Calculated properties

formula & symmetry & system & method & calculated energy band gap [eV] & experimental value \\
\hline
ordered Sn$_{3.5}$Ge$_{2.5}$Pb & #8 & - & r2SCAN & 0.00 & - \\
BaAgPO$_{4}$ & #82 & - & HSE06 & 4.18 & - \\
ordered Sn$_{0.5}$Ge$_{0.5}$S$_{0.5}$Se$_{0.5}$ & #11 & (001)-plane biaxial strain: -2% & B3LYP & 1.50 & - \\
Fe$_{2}$AlGe & #123 & P4/mmm atomic arrangement with 67% mixed pairs & PBEsol+DMFT & 0.00 & - \\
Mg$_{2}$ZrPbO$_{6}$ & #146 & (0001)-plane biaxial strain: +2% & PBEsol & 2.14 & - \\
Rb2ZnGeSe4 & I-42m & - & BEEF-vdW & 1.76 & - \\
C$_{10}$H$_{18}$Br$_{2}$N$_{4}$S$_{2}$Sn & #2 & at 1 GPa & DD-PBE0 & 5.57 & - \\
C$_{6}$H$_{5}$NO$_{3}$ & #11 & at 1 GPa & LDA & 2.61 & - \\
S & #154 & under uniaxial strain of +1% in the [0001] direction & RS-DDH & 3.66 & unstrained S (orthorhombic, Fddd): band gap = 2.6 eV \\
Co$_{2}$Pt$_{3}$Ni$_{3}$ & #8 & - & HSE06 & 0.00 & - \\
zincblende MgTe & - & - & r²SCAN+D3(BJ) & 3.19 & band gap = 3.4 eV (zincblende, direct, low temperature) \\
LuNbO4 & I41/amd & - & HSE06 & 5.76 & - \\